When a cobalt-for-palladium substitution in Rh-Pd-Ga compound RhPdGa (I4mm) (sublattice concentration 1/9) is calculated with r²SCAN, the lattice constant a is 2.923 Å, the lattice constant c is 9.857 Å, the mean distance from the doped site to its 13 nearest neighbours is 2.787 Å and the change in volume per atom is -0.632 %.